Na2ZnFeF7 [Ima2] was studied in r2SCAN, where its maximum atom-resolved spin moment equals 4.290 Bohr magnetons.

Within MACE-MPA-0 (machine-learned potential), Ag3 Co1 Cu2 Sn2 [No. 160] is found to have an average volume per atom of 16.9 Å³/atom.

NaYO2 [I41/amd] was studied in PBE (remark: doubtful; without LO-TO splitting), where its maximum zone-center phonon frequency (no LO-TO splitting) equals 404 cm-1.

Within LDA, Al2 Lu1 O6 Y1 [No. 164] is found to have a computed E_g of 3.38 eV.